* ordered GeSe0.75S0.25 (P-1), As replacing Ge (As(Ge)), Wyck. 2i, x/a = 0.24, y/b = 0.87, z/c = 0.38: r2SCAN+rVV10 with HSE06 band edges zero-phonon energy for electron capture at a centre of charge 0 0.73 eV, d_FC (electron capture, initial charge state 0) 0.59 eV, mean phonon energy E_ph for capture of an electron by the 0 charge state 10 meV, lower bound on the HR factor for electron capture at charge 0 56.1, classical energy barrier to non-radiative electron capture by the defect in charge state 0 0.01 eV
* CuAsSe (100) surface (Pbcn), outermost layer CuSe, subsurface As: DFT (r2SCAN) mean in-plane tensile surface stress 0.0 N/m
* titanium vanadium carbide TiV2C2 (Immm), (001) surface plane, outermost layer a half-occupied layer of Ti, subsurface C: DFT (r2SCAN) perpendicular relaxation of the outermost titanium atoms away from the slab's central plane -0.17 angstrom
* cesium rubidium indium phosphide Cs2RbInP2 (Ibam), P vacancy (V(P)): r2SCAN+rVV10 with HSE06 band edges emission linewidth at 300 K for hole capture by the 0 charge state 0.26 eV
* wurtzite AlN (P63mc), C–H defect pair (C(N)–H(i)): DFT (r2SCAN) metastable E(3+/2+) - E_VBM -0.76 eV, metastable E(−/2−) - E_VBM 2.73 eV
* La2Ta3O8S2 (Pnnm), F replacing O (F(O)), Wyckoff position 8h (0.21, 0.72, 0.25), at the chemical potential limit most favourable to the defect: r2SCAN with HSE06 band edges (remark: further charges may be stable) formation energy (charge +1, Fermi level at VBM) 0.17 eV, formation energy (charge 0, Fermi level at VBM) 1.21 eV
* BiVO4 (Pbcn), interstitial Bi: r2SCAN with HSE06 band edges number of unpaired electrons in the +5 charge state 0.00, number of unpaired electrons in the +3 charge state 0.00, number of unpaired electrons in the +1 charge state 0.00, number of unpaired electrons in the 0 charge state 1
* rubidium praseodymium telluride RbPrTe4 (P4/nbm), (001) surface plane, outermost layer a half-occupied layer of Rb, subsurface 2 Te, from the bulk band edges: hybrid DFT (HSE06) (remark: The ionisation energy lies outside the usual range, so it may be wrong; 4f levels left out) electron affinity 0.9 eV
* silver manganese sulfide AgMnS2 (C2/m), (10-1) surface plane, outermost layer S, subsurface AgMn: DFT (r2SCAN) site-projected magnetic moment of the outermost Mn atoms 3.91 μ_B
* ordered CdSe0.75S0.25 (Pmn21), Cd vacancy (V(Cd)), Wyckoff position 2a at (0, 0.16, 0), chemical potentials most favourable to the defect: r2SCAN+rVV10 with HSE06 band edges (remark: further charges may be stable) formation energy (charge +4, Fermi level at VBM) 2.21 eV, formation energy (charge +3, Fermi level at VBM) 1.65 eV, formation energy (charge +2, Fermi level at VBM) 1.39 eV, formation energy (charge +1, Fermi level at VBM) 2.53 eV, formation energy (charge 0, Fermi level at VBM) 2.30 eV, formation energy (charge -1, Fermi level at VBM) 2.69 eV
* Cu2Al2TeSe3 (C2), Te vacancy (V(Te)), under the most favorable growth conditions for the defect: r2SCAN with HSE06 band edges energy of defect formation with the Fermi level at the gap centre 2.71 eV
* ScTiCu4Ga2 (P4/mmm), (001) surface, ending in ScGa over 2 Cu and, on the other side, ending in 2 Cu over TiGa: DFT (r2SCAN) average surface formation energy 1.65 J/m², average isotropic surface stress (positive = tensile) 3.0 N/m
* ordered GeTe0.5Se0.5 (Pm): r2SCAN+rVV10 with HSE06 band edges p-type Fermi-level pinning energy relative to the valence band maximum -0.80 eV, n-type doping limit below the CBM 0.58 eV
* NiGeO3 (10-14) surface (R-3), outermost layer O, subsurface 2 O, from the bulk band edges: r2SCAN+U electron affinity 4.0 eV
* α-quartz SiO2 (P3221), H hopping between interstitial positions, 1- charge state: hybrid DFT (HSE06) migration barrier along [0 0 1] 0.26 eV
* neodymium iridium silicide NdIrSi (P213), (100) surface plane, outermost layer Si, subsurface Nd: DFT (r2SCAN) perpendicular relaxation of the outermost silicon atoms away from the slab's central plane -0.20 angstrom